| Compound | Space group | Theory | Remark | E_mix (ref. Zr2Fe2Cu and Hf2Fe2Cu, both C2/c) [meV atom⁻¹] |
|---|---|---|---|---|
| HfZrFe2Cu | Cc, #9 | OFR2 | doubtful: it includes the strain energy of another functional's geometry | 1.377 |
| Hf3ZrFe4Cu2 | P1, #1 | LDA | doubtful: it includes the strain energy of another functional's geometry | 0.963 |